Simulation summary

When the (011) surface of SnMo5O8 (P21/c) is calculated with DFT-r2SCAN, the VBM depth below vacuum is 4.7 eV.

We ran r²SCAN+rVV10 on a (10-11)-oriented surface of silver antimony sulfide (AgSbS2) (R-3) and found that its VBM depth below vacuum is 4.9 eV.

When the (010) surface of AlWO4 (Cmmm) is calculated with r²SCAN+U, the VBM depth below vacuum is 6.3 eV.

When Lu3CuO6(1-10) surface (P-1) is calculated with r²SCAN+U, the VBM depth below vacuum is 6.3 eV.